Calculated properties

| compound | symmetry | method | result |
|---|---|---|---|
| Hf3Mn | Immm, no. 71 | r2SCAN meta-GGA | magnetic moment per atom 0.00 Bohr magnetons per atom |
| Sc4ZrNi2Bi | I4/mcm, no. 140 | r2SCAN meta-GGA | ρλ along the worst axis 62.8 ×10⁻¹⁶ Ω m²; degree of transport spin polarisation -3 % |
| Cs2CmF6 | P-3m1, no. 164 | r2SCAN shifted to the HSE06 gap | n(0) 1.56; high-frequency dielectric constant 2.44; refractive index at 589 nm 1.58; Δn(λ → ∞) 0.033; optical birefringence at 589 nm 0.036; lowest photon energy with direct absorption coefficient α_dir ≥ 1 μm⁻¹ 3.48 eV |
| Lu2HfIr3 | P4/mmm, no. 123 | r2SCAN meta-GGA | density of states at the Fermi level 0.37 per eV per atom |
| TlCoTc2O8 | C2/m, no. 12 | r2SCAN+U | average Bader volume of Tl 29.3 Å3; average Bader volume of Co 9.0 Å3; average Bader volume of Tc 11.8 Å3; average Bader volume of O 16.8 Å3 |
| TlTaOBr2Cl2 | C2, no. 5 | r2SCAN with spin–orbit coupling | magnitude of the valence-band spin splitting 0.00 meV; spin-orbit-induced spin splitting in the conduction band 0.00 meV |
| C11H17NO9Zn | P1, no. 1 | r2SCAN+rVV10 | valence-band separation Ev1 − Ev2 0.07 eV |
| TaZnGa2 | I-4m2, no. 119 | r2SCAN meta-GGA | perceptual lightness L* 72; color coordinate a* 4; yellowness (b*) -3; CIELAB chroma 5 |